DFT results

At the DFT-r2SCAN level, an O atom (bonded to 2 Ga and 1 Zn at 1.83 to 1.94 Å) in a-InGaZnO4 (sample 4, generated by quenching, no defect introduced) (remark: such values missed their lab check; a learned potential made the glass) shows a ¹⁷O NMR quadrupolar coupling parameter C_Q of 6.09 MHz and an EFG asymmetry parameter η of 0.06.